Computed values

Calculations on the reaction RuO4* → RuO3* + O* on Ru(10-15) precovered with 14.8 H per nm² (1.35 nm² cell) with harmonic transition-state theory on r2SCAN+rVV10//rev-vdW-DF2 (remark: the same calculation in rev-vdW-DF2 missed its lab check on clean surfaces' barriers; the layer has a lower arrangement that the search missed; may be too fast, as any rise to the separated fragments isn't counted; further bonds break past the saddle) yield a log10 of the reactive uptake coefficient at 300 °C, excluding site blocking by the layer of 0.0. With harmonic transition-state theory on rev-vdW-DF2, we obtain for the reaction Ni(tmeda)Cl2* → Ni(CH3N(CH3)CH2CHN(CH3)CH3)Cl2* + H* on Al/Ni-terminated NiAl(110) precovered with 21.9 Ni per nm² (1.64 nm² cell, tmeda: tetramethylethylenediamine) (remark: this method missed its lab check on clean surfaces' barriers; the barrier may be too low, as DFT didn't follow the whole path; may be too fast, as any rise to the separated fragments isn't counted) a base-10 logarithm of the reactive sticking coefficient at 300 °C of 0.0. With harmonic transition-state theory on r2SCAN+rVV10//rev-vdW-DF2, we obtain for bond cleavage in CH3CH2I* yielding CH3CHI* and H* on the (111) facet of Ir after preadsorption of 1.9 C5H4Et per nm² (lateral cell area: 1.61 nm²) (remark: the same calculation in rev-vdW-DF2 missed its lab check on clean surfaces' barriers; any barrier to entering the layer is left out; may be too fast, as any rise to the separated fragments isn't counted; a reactant or product has no intact minimum) a log10 of the reactive uptake coefficient at 300 °C, excluding site blocking by the layer of -2.1. With harmonic transition-state theory on rev-vdW-DF2, we obtain for the decomposition of H2O* to OH* + H* over Al/Rh-terminated RhAl(110) in the presence of coadsorbed AlCl (3.0 nm⁻²) (lateral cell area: 1.01 nm²) (remark: this method missed its lab check on clean surfaces' barriers; the search may have missed a lower arrangement of the layer; any barrier to entering the layer is left out) a log10 of the reactive uptake coefficient at 300 °C, excluding site blocking by the layer of -1.9. Calculations on MoOCl3(ads) → MoCl3(ads) + O(ads) on Mo(110) at a CO precoverage of 10.7 nm⁻² (lateral cell area: 1.12 nm²) with harmonic transition-state theory on r2SCAN+rVV10//rev-vdW-DF2 (remark: the same calculation in rev-vdW-DF2 missed its lab check on clean surfaces' barriers; the saddle has no imaginary mode on a rigid slab; an earlier saddle may be higher; may be too fast, as any rise to the separated fragments isn't counted) yield a log10 of the reactive uptake coefficient at 300 °C, excluding site blocking by the layer of 0.0. With harmonic transition-state theory on rev-vdW-DF2, we obtain for the reaction NbH3Cp2* → NbH2Cp2* + H* on Si-terminated NbSi2(10-12) precovered with 4.9 I per nm² (2.05 nm² cell) (remark: this method missed its lab check on clean surfaces' barriers; the surface itself rearranges; any barrier to entering the layer is left out; may be too fast, as any rise to the separated fragments isn't counted) a log10 of the reactive uptake coefficient at 300 °C, excluding site blocking by the layer of -2.0. With harmonic transition-state theory on RPBE//rev-vdW-DF2, we obtain for the splitting of Co(CO)3(NO)* into Co(CO)2(NO)* and CO* on the silicon-terminated (111) face of CoSi2 already carrying 5.4 adsorbed iodine atoms per square nanometer (lateral cell area: 1.12 nm²) (remark: DFT didn't follow the whole path; may be too fast, as any rise to the separated fragments isn't counted) a log10 of the reactive uptake coefficient at 300 °C, excluding site blocking by the layer of -29.6. With harmonic transition-state theory on r2SCAN+rVV10//rev-vdW-DF2, we obtain for HF(ad) → F(ad) + H(ad) on the Si-terminated tetragonal WSi2(112) slab pre-dosed with 16.9 F per nm² (lateral cell area: 1.24 nm²) (remark: the same calculation in rev-vdW-DF2 missed its lab check on clean surfaces' barriers; the layer has a lower arrangement that the search missed; the surface itself rearranges; may include a further rebuilding of the surface) a log10 of the reactive uptake coefficient at 300 °C, excluding site blocking by the layer of -5.9. Calculations on bond cleavage in CH3OH* yielding CH2OH* and H* on the (211) facet of Rh after preadsorption of 1.7 C5H4Et per nm² (lateral cell area: 1.78 nm²) with harmonic transition-state theory on RPBE//rev-vdW-DF2 (remark: any barrier to entering the layer is left out) yield a log10 of the reactive uptake coefficient at 300 °C, excluding site blocking by the layer of -9.6. Calculations on the reaction TiCpCl3* → TiCpCl2* + Cl* on Si-terminated C54-TiSi2(111) precovered with 3.3 (Cp) per nm² (lateral cell area: 1.82 nm²) with harmonic transition-state theory on RPBE//rev-vdW-DF2 (remark: only an estimate, as no saddle converged; may be too fast, as any rise to the separated fragments isn't counted) yield a log10 of the reactive uptake coefficient at 300 °C, excluding site blocking by the layer of -16.3. Calculations on the reaction AlH3(N(CH3)3)* → AlH3* + N(CH3)3* on Al-terminated θ-CuAl2(001) precovered with 3.3 (Cp) per nm² (lateral cell area: 1.83 nm²) with harmonic transition-state theory on rev-vdW-DF2 (remark: this method missed its lab check on clean surfaces' barriers; the barrier may be far too high, as the path may not begin at the reactant's lowest pose; the saddle has no imaginary mode on a rigid slab; the surface itself rearranges; the layer rearranges into a higher form than its reference, and a lower one may exist; the search may have missed a lower arrangement of the layer; any barrier to entering the layer is left out; may be too fast, as any rise to the separated fragments isn't counted) yield a log10 of the reactive uptake coefficient at 300 °C, excluding site blocking by the layer of -5.8. Calculations on Ta(CH3)3Cl2* → Ta(CH2)(CH3)2Cl2* + H* on Cl-precovered, Si-terminated TaSi2(10-12) (7.9 Cl/nm²) (lateral cell area: 1.53 nm²) with harmonic transition-state theory on RPBE//rev-vdW-DF2 (remark: the surface itself rearranges; counts from the reactant's rearranged layer; the top may be too high, as its layer is in a higher form than the reactant's; may include a further rebuilding of the surface; may be too fast, as any rise to the separated fragments isn't counted) yield a log10 of the reactive uptake coefficient at 300 °C, excluding site blocking by the layer of -35.2. Calculations on the decomposition of Si3H8* to SiH3SiHSiH3* + H* over Co/Si-terminated CoSi(100) in the presence of coadsorbed CO (3.4 nm⁻²) (lateral cell area: 1.17 nm²) with harmonic transition-state theory on rev-vdW-DF2 (remark: this method missed its lab check on clean surfaces' barriers; the barrier may be too low, as DFT didn't follow the whole path) yield a log10 of the reactive uptake coefficient at 300 °C, excluding site blocking by the layer of 0.0.